Compound & Space group & Case & Functional & Remark & Result \\
\hline
wurtzite aluminum nitride & No. 186 & $\mathrm{P_{Al}}$, charge +1, spin 1/2, about Cs symmetry, nucleus: Al with 4 N at 1.87 to 1.93 Å, 3.18 Å from the atom with the most spin & DFT-HSE06 & this charge is never the stable one & quadrupole coupling constant C$_{Q}$(²⁷Al) 4.28 MHz; EFG asymmetry (V$_{xx}$ − V$_{yy}$)/V$_{zz}$ 0.71; Voronoi spin population of the atom 0.026 electrons; s-orbital spin population in the atom's PAW sphere 0.008 electrons; site-projected net spin of p character (PAW sphere) 0.009 electrons; atomic d spin population ρ$_{d}$ (PAW sphere) 0.002 electrons \\
zinc-blende indium arsenide & - & $\mathrm{C_{i}}$ & r2SCAN+rVV10 with HSE06 band edges & a lower state may be missing; a further charge may be stable; this method missed its lab check & most positive stable charge 1 e; lowest value of q among the stable charge states 0.00 e \\
amorphous indium-zinc oxide (1:3 In:Zn) & - & O atom (bonded to 2 In and 2 Zn; 3.88 Å from the defect) at interstitial H (charge +1; as a hydroxyl; nearest metals Zn at 2.3 Å, Zn at 2.4 Å, Zn at 2.5 Å, Zn at 2.6 Å and Zn at 2.7 Å) & DFT-r2SCAN & such values missed their lab check; a learned potential made the glass; the sign means little, as η is near 1 & C_Q (e²qQ/h) of ¹⁷O 2.40 MHz; electric-field-gradient (EFG) asymmetry η 0.96 \\
bixbyite indium oxide & No. 206 & $\mathrm{N_{i}}$, charge +1, spin 1, about C1 symmetry, nucleus: In with 5 O at 2.08 to 2.20 Å and 1 N at 2.25 Å, 2.25 Å from the atom with the most spin & DFT-HSE06 & - & NQCC of ¹¹⁵In 163 MHz; EFG asymmetry (V$_{xx}$ − V$_{yy}$)/V$_{zz}$ 0.30; Voronoi spin population of the atom 0.024 electrons; s-orbital spin population in the atom's PAW sphere 0.002 electrons; site-projected net spin of p character (PAW sphere) 0.010 electrons; atomic d spin population ρ$_{d}$ (PAW sphere) 0.015 electrons \\
gas-phase reaction CH3CH2OH + Si(NH2)(OSiH3)3 → NH3 + Si(OSiH3)3(OCH2CH3) & - & second reactant: a molecular model of an amino group on oxide; surface modeled: silicon oxynitride & transition-state theory with Eckart tunneling on ωB97M-V//ωB97X-D3(BJ) & not checked against measurements & decadic logarithm of the fraction of reactive collisions in the infinite-pressure limit at 100 °C -15.8; decadic logarithm of the fraction of reactive collisions in the infinite-pressure limit at 200 °C -14.2; decadic logarithm of the fraction of reactive collisions in the infinite-pressure limit at 300 °C -13.0; decadic logarithm of the fraction of reactive collisions in the infinite-pressure limit at 400 °C -12.2 \\
silicon & No. 227 & ordered substitutional alloy with As occupying 1/16 of the Si sites, neutral Si15As cell of symmetry F-43m, in shear on (111) along [11-2], other stresses relaxed & DFT-r2SCAN & - & shear force per unit deformed area at 1.4% shear strain 0.56 GPa; shear force per unit deformed area at 3.5% shear strain 1.28 GPa; shear force per unit deformed area at 7% shear strain 2.30 GPa; shear force per unit deformed area at 10.5% shear strain 3.29 GPa; shear force per unit deformed area at 14% shear strain 4.48 GPa; shear force per unit deformed area at 17.5% shear strain 5.65 GPa \\
NF$_{3}$ on Si-CH$_{3}$-terminated α-cristobalite SiO$_{2}$(101) (4.9 Si-CH$_{3}$ per nm²) & - & coverage 0.61 per nm², intact & r2SCAN+rVV10 & at best metastable, as a reacted form is lower in r2SCAN+rVV10 & distortion energy of the surface on adsorption 0.02 eV; distortion energy of the adsorbate, E$_{dist}$,ads 0.00 eV; interaction energy of the deformed adsorbate and surface -0.22 eV; nonlocal correlation contribution to the adsorption energy (dispersion) -0.15 eV; change in vibrational zero-point energy (ZPE) due to adsorption 0.02 eV; highest harmonic ν̃ of the adsorbate 1037 1/cm \\
the gas-phase reaction Ge(NEtMe)4 → Ge(NEtMe)3 + NEtMe & - & - & r2SCAN-D4//PBE0-D3(BJ) & not checked against measurements & BDE at 298 K 262.3 kJ mol⁻¹ \\